DFT results

| Compound | System | Functional | Remark | Energy relative to 0.5 perovskite SrTiO3 + 0.5 perovskite LaScO3 [meV per formula unit] |
|---|---|---|---|---|
| periodic (111) heterostructure of alternating SrTiO3 and LaScO3 perovskite layers | 1 and 1 cation planes in turn, stress-free | PBEsol | not checked against measurements | 14.2 |